DFT results

the reaction Hf(NH3)Cp2Cl* → Hf(NH2)Cp2Cl* + H* on Hf/N-terminated HfN(100) was studied in harmonic transition-state theory on rev-vdW-DF2 (remark: this method missed its lab check on barriers), where its log10(k_f/s⁻¹) at 200 °C equals 5.3, its log10(k_f/s⁻¹) at 300 °C equals 6.6, its log10(k_f/s⁻¹) at 400 °C equals 7.6 and its log10 of the reverse rate constant in s⁻¹ at 300 °C, per site at unit coverages equals -15.2.
Within PBE0-D3(BJ)/SMD//B3LYP-D4 with no outer waters, the aqueous conversion of [Ba(HO2)(H2O)8]⁺ (capped square antiprismatic, singlet, ligand bound by 1 OH, protonated at coordinated O) to [Ba(H2O2)(OH)(H2O)7]⁺ (capped square antiprismatic, singlet, ligand bound by 1 OH, protonated at O and coordinated O) (balanced by liquid water; ligand, in any protonation state: peroxide) (remark: not checked against measurements) is found to have a ΔG° at 25 °C of -0.1 kJ/mol.
the reaction Sc(Me-amd)Cp2(g) + 4 SiH2I2(g) → ScSi(s) + 3 SiI2(g) + 6 C2H2(g) + 2 HCN(g) + 13/2 H2(g) + 2 I(g) (Me-amd: N,N'-dimethylacetamidinate) was studied in r²SCAN+rVV10//rev-vdW-DF2 (remark: this method missed its lab check, putting depositions too far uphill), where its ΔE_elec of reaction equals 28.73 eV, its reaction free energy at 200 °C with each gas at 1 bar equals 17.44 eV, its reaction free energy at 300 °C with each gas at 1 bar equals 15.40 eV and its reaction free energy at 400 °C with each gas at 1 bar equals 13.34 eV.
Within harmonic transition-state theory on optB88-vdW//rev-vdW-DF2, the reaction IrCp(CO)* → Ir(CO)* + (Cp)* on Ir(211) (remark: the same calculation in rev-vdW-DF2 missed its lab check on barriers; the barrier may be far too high, as the top wasn't joined to the reactant; no saddle, as the path falls straight to the products) is found to have a log10 of the reverse rate constant in s⁻¹ at 300 °C, per site at unit coverages of 5.7.
Within transition-state theory on r²SCAN+rVV10, a single Cl adatom on Zn(0001) (remark: this method missed its lab check on barriers; only a scale, as the barrier is under 3 kT) is found to have a hop frequency per pathway in the easiest direction at 25 °C of 5.2e+11 s⁻¹, a hop frequency per pathway in the easiest direction at 100 °C of 7.9e+11 s⁻¹, a hop frequency per pathway in the easiest direction at 250 °C of 1.3e+12 s⁻¹ and a hop frequency per pathway in the easiest direction at 400 °C of 1.6e+12 s⁻¹.
Within HSE06 on r²SCAN+rVV10 geometries, Y-substituted ZnO in the zinc blende structure, 12.5% of cation sites, charge-balanced by empty cation sites (6.25% of cation sites) (cell and ions relaxed to zero stress, single Zn39Y6O48 SQS cell) (remark: not checked against measurements) is found to have an energy relative to the wurtzite phase of 21.2 meV per formula unit.
Within rev-vdW-DF2//r²SCAN+rVV10, the etch step *Hf + *OH + HCl(g) → *Hf-Cl + H2O(g) (HCl turning OH into H2O) on amorphous HfO2 surface with 6.7 OH nm⁻² (surface unit cell of 1.19 nm²) (remark: not checked against measurements; a barrierless path may exist; a higher saddle may lie on the way; a lower path may exist; one patch of a glass that a learned potential made; the saddle covers only a later part of the step) is found to have a barrier height measured from the initial state of the reaction path of 0.03 eV and a saddle-point energy relative to the separated reactants of -0.49 eV.
Within r²SCAN+rVV10, a Ru atom (bonded to 4 O) of intact adsorbed RuO4 on bare Pt(111) surface (coverage 0.94 × 10¹⁴ cm⁻²) is found to have a length of the shortest ruthenium–oxygen bond of 1.68 angstrom, a longest Ru-O bond distance of 1.79 angstrom and a vertical distance above the highest heavy atom of the adsorbate-free surface of 2.7 angstrom.
Within ωB97X-D3(BJ), the gas-phase reaction Hf(MeCp)2(CH3)2 + SiH(NH2)3 → HfH(MeCp)(CH3)2 + Si(NH2)3(cyclo[C(CH3)CHCHCHCH]) (second reactant: a molecular model of a hydride on nitride; surface modeled: silicon nitride) is found to have an interatomic distance R(Hf-H) of the newly created bond in the first product of 1.88 angstrom, a Hf-H Mayer BO (bond formed, product 1) of 0.97, a Hirshfeld stockholder charge on the first product's hafnium atom of 0.61 e, a distance between the newly bonded Si and C atoms in the second product of 1.92 angstrom, a Mayer bond order of the new Si-C bond in the second product of 0.86 and a net charge on Si in the second product from Hirshfeld population analysis of 0.45 e.
Within r²SCAN+rVV10, the band of the C-H stretch of CH2 bonded to C and N (the 2nd highest in wavenumber of 3 such; one mode per cell) at the reacting site after the step O-H* + SiMe3(NC4H8) → O-SiMe2(NC4H8)* + CH4 on α-cristobalite SiO2(101) surface with 4.9 single silanol groups per nm² (1.6 nm² supercell) (remark: such values missed their lab check in r2SCAN+rVV10; the product may have lower forms) is found to have a harmonic vibrational frequency of 3074 cm-1, a 0→1 transition wavenumber (Morse oscillator estimate) of 2944 cm-1 and a harmonic frequency of the deuterated isotopologue (D replacing H) of 2273 cm-1.
the bimolecular gas-phase exchange HfI4 + BCl3 → HfClI3 + BCl2I was studied in ωB97M-V//ωB97X-D3(BJ) (remark: not checked against measurements), where its TS enthalpy at 298 K relative to separated reactants (singlet pathway, step 2 of 2) equals 24.7 kJ/mol.
Within ωB97M-V/C-PCM//B3LYP-D4, the aqueous cleavage of the Si-O bond of Si(GeH3)3-OH (a cluster model of SiGe) by HF (3 further explicit waters, etchant at 1 mol/L, associative path) (remark: this method missed its lab check; the change with temperature is unreliable) is found to have a base-10 logarithm of the per-bond Eyring rate in s⁻¹ at 80 °C and an etchant concentration of 1 mol L⁻¹ of 0.8.
Within ωB97M-V/SMD//B3LYP-D4, the acetic-acid-assisted wet-etch step in which water cleaves the Si-O bond of SiF3-OSiH3, a cluster representing SiO2 (3 added explicit waters, c(etchant) = 1 mol/L, along the associative path) (remark: this method missed its lab check; no saddle was found, so a constrained structure stands in for it) is found to have an electronic energy of the first saddle point (Si–O bond formation) measured from the separated reactants of -27.9 kJ/mol.
Within TASK, an O-vacancy defect near the SiO2/Si0.25Ge0.75(001) interface, Si0.25Ge0.75 strain-free (2-coordinated site (all Si) in amorphous SiO2, 1.5 Å away from interface 1) (remark: one site in one model; one charge is only metastable; the same calculation in HSE06 missed its lab check) is found to have a +1/0 trap level above the Si0.25Ge0.75 valence band edge of -2.40 eV.
An O atom (bonded to 1 In, 1 Ga and 2 Zn at 1.82 to 2.12 Å) in amorphous phase of In-Ga-Zn-O with 1:1:2 cation stoichiometry (no defects, quench #8) was studied in LAK on r²SCAN geometries (remark: such values missed their lab check; a learned potential made the glass), where its oxygen-17 quadrupolar coupling C_Q equals -1.51 MHz.
The V_{O}–Ta_{Hf} pair in HfZrO4 (Pc) (polar orthorhombic phase, Hf and Zr in alternate (001) planes, charge -2, spin 1/2, on the O site with 1 Hf and 2 Zr at a mean 2.11 Å, about C1 symmetry, nucleus: Ta with 5 O at 2.04 to 2.38 Å and 1 Zr at 2.83 Å, part of the defect and with the most spin) was studied in r²SCAN on HSE06 geometries (remark: transition-metal guests' couplings missed their lab check; the orbital term is left out, and may be large; the isotropic part lacks core polarization; in a test radical the isotropic part was over 25% off the all-electron value), where its anisotropic hf constant b(¹⁸¹Ta) (defined by A∥ = a + 2b) equals 35.5 MHz.
Within DD-PBE0 on HSE06 geometries, Nb_{Ga} in zincblende GaP (charge +1, spin 1/2, about D2d symmetry, nucleus: P with 4 Ga at 2.35 to 2.36 Å, 5.96 Å from the atom with the most spin, mean of 8 alike) (remark: the isotropic part lacks core polarization) is found to have an A_iso(³¹P) of 6.34 MHz and an anisotropic part of the ³¹P hyperfine tensor, (A∥ − a_iso)/2 of 1.02 MHz.
Within ωB97M-V with measured sublimation enthalpies, the reaction Co(tmeda)Cl2(g) → Co(s) + CH3N(CH3)CHCHN(CH3)CH3(g) + Cl2(g) + H2(g) (tmeda: tetramethylethylenediamine) (remark: this method missed its lab check) is found to have a 298 K reaction enthalpy of 4.30 eV.
An O atom (bonded to 3 In and 1 Zn; to 2 In and 2 Zn without the defect; 3.26 Å from the defect) at an O vacancy holding two H (charge +2; as one H on metal and a hydroxyl; the missing O was bonded to 3 In and 1 Zn; nearest metals Zn at 1.7 Å, In at 2.0 Å, In at 2.6 Å, In at 3.0 Å and In at 3.6 Å) in amorphous InZnO_x (In/Zn = 1/3) was studied in HSE06 on r²SCAN geometries (remark: such values missed their lab check; a learned potential made the glass; the sign means little, as η is near 1), where its oxygen-17 quadrupolar coupling C_Q equals 3.37 MHz.
A surface Ga atom (bonded to 3 O, and to C of the adsorbate; 0.1 Å above the adsorbate-free surface's top heavy atom; one of 2 alike) beside reacted AlEt3 (split into C4H10Al (on Ga and O) and C2H5 (on Ga)) on bare β-Ga2O3(010) (coverage 0.73 per nm²) was studied in PBEsol ΔSCF on r²SCAN+rVV10 geometries (remark: its lab check passed, but had no case like this; the surface is metastable, as it has a lower form; its calibration, in a metal, may not carry over; other products may be lower), where its Ga 2p3/2 binding energy (referenced to the vacuum level of the adsorbate-free surface, calibrated to one measured line) equals 1122.65 eV.
ZrSSe/ZrS2 heterobilayer (top/bottom) in AbC/AcB stacking, upper layer Se-Zr-S bottom to top (stacking order: bottom → top, anions: uppercase, in-plane lattices: strained to match) was studied in DFT-LDA (remark: not checked against measurements), where its valence band edge referenced to the upper vacuum level equals -5.825 eV and its conduction band edge E_c relative to the vacuum level on the upper side equals -5.435 eV.
Within harmonic transition-state theory on optB88-vdW//rev-vdW-DF2, the reaction Ni(Me-amd)2* → Ni(CH3NC(CH3)NCH2)(Me-amd)* + H* on Al-terminated Ni2Al3(10-11) (Me-amd: N,N'-dimethylacetamidinate) (remark: the same calculation in rev-vdW-DF2 missed its lab check on barriers; the barrier may be too low, as DFT didn't follow the whole path) is found to have a log10(k_f/s⁻¹) at 200 °C of 0.7, a log10(k_f/s⁻¹) at 300 °C of 3.0, a log10(k_f/s⁻¹) at 400 °C of 4.5, a log10 of the reverse rate constant in s⁻¹ at 300 °C, per site at unit coverages of -4.6 and a base-10 logarithm of the reactive sticking coefficient at 300 °C of 0.0.
Within RPBE//rev-vdW-DF2, the reaction 1/2 [Cu(iPr-amd)]2(g) + 7/6 AlI3(g) → Cu(s) + 7/6 AlI(g) + CH3CH(CH3)NCHCH3(g) + 2/3 CH2CCH2(g) + HCN(g) + 7/3 HI(g) (iPr-amd: N,N'-diisopropylacetamidinate) (remark: this method missed its lab check, putting depositions too far uphill) is found to have a ΔE_elec of reaction of 6.16 eV, a reaction free energy at 200 °C with each gas at 1 bar of 2.17 eV, a reaction free energy at 300 °C with each gas at 1 bar of 1.45 eV and a reaction free energy at 400 °C with each gas at 1 bar of 0.74 eV.
The reaction Zn(C2H5)2(g) → ZnC2H5* + C2H5* (dissociative adsorption; ZnC2H5 goes to the P atom and C2H5 to the In atom) at two bonded surface atoms (bare In and bare P) on clean InP(110) slab (1.47 nm² surface cell) was studied in r²SCAN+rVV10, where its new Zn-P bond length in the product equals 2.23 angstrom and its new C-In bond length in the product equals 2.19 angstrom.